Computed values

Formula  Space group  Theory  Magnetic moment per atom [Bohr magnetons per atom]
Fe2NiPd  P4/nmm  DFT-HSE06  1.84